Calculated properties

Formula & Space group & System & Method & Result \\
\hline
MgAl2O4 spinel & - & W replacing Al & r2SCAN meta-GGA & shortest W–O bond length, q = -1 2.16 angstrom; W displacement from the ideal lattice site, charge state -1 0.02 angstrom \\
cubic La2O3 & Ia-3 & W on La's site, on the 24d site with 6 O neighbours at a mean 2.45 Å & HSE06 hybrid DFT & shortest W–O bond length, q = +3 1.89 angstrom; W displacement from the ideal lattice site, charge state +3 0.05 angstrom; shortest W–O bond length, q = +2 1.89 angstrom; W displacement from the ideal lattice site, charge state +2 0.01 angstrom; shortest W–O bond length, q = +1 1.84 angstrom; W displacement from the ideal lattice site, charge state +1 0.82 angstrom \\